Calculations on LaHO (Pnma) with vdW-DF-cx yield a heat of formation of -2.29 eV atom⁻¹.